Calculated properties

## Ir₂Y₇S₂ [Imm2]
r2SCAN results
electronic density of states at the Fermi level N(EF): 0.53 per eV per atom

## Au2Zn3Sn2 [P63/mmc]
r2SCAN results
electronic density of states at the Fermi level N(EF): 0.35 per eV per atom